First-principles data

## Mg₂N₄SiSn (I-42m), temperature: 300 K
r2SCAN results
lattice contribution to the thermal conductivity along a within one grain of size 100 nm: 22 W/(m·K)
lattice thermal conductivity along the b axis within a single 100 nm grain: 22 W/(m·K)
lattice thermal conductivity κ_L of an individual 100 nm crystallite along the c axis: 14 W/(m·K)

## KNdGeS4 (P21), at 300 K
r2SCAN+rVV10 results
lattice contribution to the thermal conductivity along a within one grain of size 100 nm: 1.0 W/(m·K)
lattice thermal conductivity along the b axis within a single 100 nm grain: 0.91 W/(m·K)
lattice thermal conductivity κ_L of an individual 100 nm crystallite along the c axis: 0.49 W/(m·K)

## AgBO₆Si₂ (C2/c), temperature: 600 K
r2SCAN results
lattice contribution to the thermal conductivity along a within one grain of size 100 nm: 2.5 W/(m·K)
lattice thermal conductivity along the b axis within a single 100 nm grain: 1.8 W/(m·K)
lattice thermal conductivity κ_L of an individual 100 nm crystallite along the c axis: 3.5 W/(m·K)

## FGaO₄S (C2/c), temperature: 300 K
r2SCAN results
lattice contribution to the thermal conductivity along a within one grain of size 100 nm: 4.7 W/(m·K)
lattice thermal conductivity along the b axis within a single 100 nm grain: 2.0 W/(m·K)
lattice thermal conductivity κ_L of an individual 100 nm crystallite along the c axis: 4.0 W/(m·K)